Computed values

We ran r2SCAN+rVV10 on TiNbGaC (P-3m1) and found that its heat of formation is -0.77 eV atom⁻¹.

We ran DFT (r2SCAN) on clinopyroxene magnesium metagermanate and found that its heat of formation is -2.35 eV atom⁻¹. Experimentally, MgGeO3 (phase not stated) has a formation enthalpy of -1208.3 kJ/mol, or -2.5046 eV/atom (298 K).

When trigonal In-Bi compound In4Bi (P-3m1, trigonal) is calculated with DFT (r2SCAN), the heat of formation is 0.06 eV atom⁻¹.

We ran DFT (r2SCAN) on Ti3Ru (Cmcm) and found that its heat of formation is -0.40 eV atom⁻¹.